Computed values

- CaNiBi$_{2}$ [P4/nmm]: r2SCAN+rVV10 ρλ along the worst axis 63.2 ×10⁻¹⁶ Ω m²